DFT results

monoclinic Cs$_2$KLi$_2$I$_5$ (space group C2/m) | r2SCAN meta-GGA | shear modulus 6 GPa | Young's modulus 16 GPa
tetragonal HfFeCo$_2$ (space group P4/mmm) | r2SCAN meta-GGA | shear modulus 83 GPa | Young's modulus 213 GPa
Ti2Se (space group Pnma) | r2SCAN meta-GGA | shear modulus 75 GPa | Young's modulus 189 GPa
hexagonal Be$_3$WN$_4$ (space group P6$_3$mc) | r2SCAN meta-GGA | shear modulus 117 GPa | Young's modulus 293 GPa
monoclinic Re(NH$_3$)$_2$O(OH)$_2$·2H$_2$O (space group P2$_1$/c) | r2SCAN+rVV10 | shear modulus 23 GPa | Young's modulus 59 GPa
monoclinic In$_3$Te$_4$Br (space group C2) | r2SCAN+rVV10 | shear modulus 10 GPa | Young's modulus 26 GPa
tetragonal Lu$_2$FeCoC$_2$ (space group P-4m2) | r2SCAN meta-GGA | shear modulus 71 GPa | Young's modulus 181 GPa
cryolite-type K₃DyF₆ | r2SCAN meta-GGA | shear modulus 14 GPa | Young's modulus 37 GPa
ZnMoN2 (space group P63mc) | r2SCAN meta-GGA | shear modulus 112 GPa | Young's modulus 294 GPa
orthorhombic BiNiO$_2$F (space group Imma) | r2SCAN+rVV10 | shear modulus 47 GPa | Young's modulus 126 GPa
CrB-type YCo (space group Cmcm) | r2SCAN meta-GGA | shear modulus 31 GPa | Young's modulus 81 GPa
monoclinic AlSbF$_8$ (space group C2/c) | r2SCAN meta-GGA | shear modulus 12 GPa | Young's modulus 33 GPa
Ca2Mg4NiSe7 (space group R-3m) | r2SCAN meta-GGA | shear modulus 42 GPa | Young's modulus 104 GPa
tetragonal KCuMnS$_2$ (space group I-4m2) | r2SCAN meta-GGA | shear modulus 20 GPa | Young's modulus 51 GPa
monoclinic Rb$_7$K$_2$Pt$_2$C$_4$I$_5$ (space group P2$_1$/m) | r2SCAN+rVV10 | shear modulus 10 GPa | Young's modulus 26 GPa
Ag2SeO4 (space group Fd-3m) | r2SCAN meta-GGA | shear modulus 11 GPa | Young's modulus 30 GPa
ZrNb3Fe8 (space group P-3m1) | r2SCAN meta-GGA | shear modulus 90 GPa | Young's modulus 227 GPa
tetragonal Li$_2$BeCl$_4$ (space group I-4) | r2SCAN meta-GGA | shear modulus 10 GPa | Young's modulus 26 GPa
K4PbO3(O2) (space group P-1) | r2SCAN meta-GGA | shear modulus 14 GPa | Young's modulus 38 GPa
TlAuS2 (space group P4/mbm) | r2SCAN meta-GGA | shear modulus 12 GPa | Young's modulus 33 GPa
cubic Lu$_2$MgSe$_4$ (space group Fd-3m) | r2SCAN meta-GGA | shear modulus 23 GPa | Young's modulus 61 GPa
tetragonal molybdenum nickel boride | r2SCAN meta-GGA | shear modulus 162.2 GPa | Young's modulus 415 GPa
LaPdCu2 (space group Pnma) | r2SCAN+rVV10 | shear modulus 14 GPa | Young's modulus 40 GPa
rhombohedral LiBe$_4$BN$_4$ (space group R-3m) | r2SCAN meta-GGA | shear modulus 55 GPa | Young's modulus 147 GPa